Calculated properties

Calculations on an O atom (in C10H14IrO4; bonded to C; accepting 2 H bonds from O) of the adsorbed product of the step O-H* + Ir(acac)3 → O-Ir(acac)2* + Hacac on hydroxylated α-Al₂O₃(0001) (15.3 bridging OH/nm²) (coverage = 0.73/nm2) with r2SCAN on r2SCAN+rVV10 geometries (remark: the product may have lower forms) yield an initial-state Bader charge of O (no core hole) of -1.22 e, a Bader charge of O with the core hole (hole charge included) of -0.74 e and a gain in QTAIM electron population of the adsorbate due to the core hole (exaggerates the charge transfer) of 0.17.

With r2SCAN on r2SCAN+rVV10 geometries, we obtain for a surface O atom (bonded to Si, and to Hf of the adsorbate; 0.5 Å below the adsorbate-free surface's top heavy atom; one of 2 alike) beside the adsorbed product of the step O-H* + O-HfI3* → (O)2HfI2* + HI (earlier: HfI4 binds at O-H and loses I as HI) on non-crystalline SiO₂ carrying 4.1 OH per nm² of surface (coverage = 0.69/nm2) (remark: one small patch, and a learned potential made the glass; the surface is metastable, as it has a lower form; the product may have lower forms) an initial-state Bader charge of O (no core hole) of -1.40 e, a Bader charge of O with the core hole (hole charge included) of -0.81 e and a CLS_max − CLS_min for O 1s over like atoms (initial state) of 0.12 eV.

Calculations on a surface O atom (bonded to Hf, and to Hf of the adsorbate; accepting an H bond from O; level with the adsorbate-free surface's top heavy atom) beside the adsorbed product of the step O-Hf(OMe)3* + H2O → O-Hf(OH)(OMe)2* + MeOH (earlier: Hf(OMe)4 monomer binds at O-H and loses OMe as MeOH) on hydroxylated (1̄11) surface of monoclinic HfO₂ with 2.3 terminal and 2.3 bridging OH groups per nm² (coverage = 0.76/nm2) with r2SCAN on r2SCAN+rVV10 geometries (remark: the product may have lower forms) yield an initial-state Bader charge of O (no core hole) of -1.25 e and a Bader charge of O with the core hole (hole charge included) of -0.74 e.